compound	symmetry	functional	result
Ca2PtAg	Fm-3m	r²SCAN+rVV10	mass density 7.19 g/cc; energy relative to competing phases 30 meV atom⁻¹; cohesive energy per atom 4.04 eV/atom; electronic DOS g(EF) 0.53 per eV per atom
B12 La1	Fm3̄m, #225	DFT (r2SCAN)	mass density 3.13 g/cc; energy relative to competing phases 104 meV atom⁻¹; cohesive energy per atom 6.25 eV/atom; electronic DOS g(EF) 0.12 per eV per atom
MgWMo2N6	R3m	DFT (r2SCAN)	mass density 8.42 g/cc; energy relative to competing phases 34 meV atom⁻¹; cohesive energy per atom 5.63 eV/atom
Al2 Sr1 Te4	I422, #97	r²SCAN+rVV10	mass density 4.68 g/cc; energy relative to competing phases 14 meV atom⁻¹; cohesive energy per atom 3.76 eV/atom
HfVO4	Pca21	r²SCAN+U	mass density 7.63 g/cc; energy relative to competing phases 24 meV atom⁻¹
Au1 Pd2 Sb2 Sc3 Si1	Imm2, #44	DFT (PBEsol)	mass density 7.44 g/cc; energy relative to competing phases 55 meV atom⁻¹
B2 O6 V1 Y1	R3̄, #148	DFT (r2SCAN)	mass density 4.13 g/cc; energy relative to competing phases 18 meV atom⁻¹; cohesive energy per atom 6.78 eV/atom
LiHf2Ge2	P4/mbm	DFT (PBEsol)	mass density 9.80 g/cc; energy relative to competing phases 104 meV atom⁻¹; electronic DOS g(EF) 0.28 per eV per atom
O6 Si2 W1	C2/c, #15	r²SCAN+U	mass density 5.02 g/cc
Fr2Si4O9	C2/m	DFT (r2SCAN)	mass density 4.33 g/cc; energy relative to competing phases -5 meV atom⁻¹
Cu3 K2 O12 Se4	P1̄, #2	r²SCAN+U	mass density 4.26 g/cc; energy relative to competing phases 12 meV atom⁻¹
Na1 S2 Sc1	R3̄m, #166	DFT (r2SCAN)	mass density 2.73 g/cc; energy relative to competing phases -168 meV atom⁻¹; cohesive energy per atom 4.77 eV/atom
Be2 O14 Si3 Sr4 Zr1	Cm, #8	DFT (r2SCAN)	mass density 4.02 g/cc; cohesive energy per atom 6.30 eV/atom
CoAl5Te3O18	P321	DFT (r2SCAN)	mass density 5.60 g/cc; energy relative to competing phases 61 meV atom⁻¹; cohesive energy per atom 5.11 eV/atom
K3 Mg2 Rb1 Sb2	P4mm, #99	DFT (r2SCAN)	mass density 2.44 g/cc; energy relative to competing phases 40 meV atom⁻¹; cohesive energy per atom 2.00 eV/atom; electronic DOS g(EF) 0.19 per eV per atom
La1 Sb2 Se6 Y1	Pmn2₁, #31	DFT (r2SCAN)	mass density 5.70 g/cc; cohesive energy per atom 4.05 eV/atom
Al1 Rh1 Se3	R3m, #160	r²SCAN+rVV10	mass density 5.56 g/cc; energy relative to competing phases 49 meV atom⁻¹; cohesive energy per atom 4.25 eV/atom
wurtzite-derived Mg2SbN3	Cmc21	DFT (r2SCAN)	mass density 4.35 g/cc; energy relative to competing phases -14 meV atom⁻¹; cohesive energy per atom 3.92 eV/atom
O4 Sc3	I4̄3m, #217	DFT (r2SCAN)	mass density 3.76 g/cc; energy relative to competing phases 161 meV atom⁻¹; cohesive energy per atom 6.86 eV/atom; electronic DOS g(EF) 0.36 per eV per atom
CsInBiSb3	Pnma	r²SCAN+rVV10	mass density 5.91 g/cc; energy relative to competing phases 16 meV atom⁻¹; cohesive energy per atom 2.69 eV/atom
Hf1 Lu3 N4	Cmmm, #65	DFT (r2SCAN)	mass density 12.41 g/cc; energy relative to competing phases 0 meV atom⁻¹; cohesive energy per atom 6.88 eV/atom; electronic DOS g(EF) 0.13 per eV per atom
Si2 Ti1 V4 W1	P4̄m2, #115	DFT (r2SCAN)	mass density 7.52 g/cc; cohesive energy per atom 5.51 eV/atom; electronic DOS g(EF) 1.259 per eV per atom
Ag2 Cd3 I18 Mg5	P1, #1	r²SCAN+rVV10	mass density 5.08 g/cc; energy relative to competing phases 12 meV atom⁻¹; cohesive energy per atom 2.54 eV/atom
Cu1 In8 Tc2	P4/mmm, #123	DFT (PBEsol)	mass density 7.98 g/cc; energy relative to competing phases 33 meV atom⁻¹; electronic DOS g(EF) 0.68 per eV per atom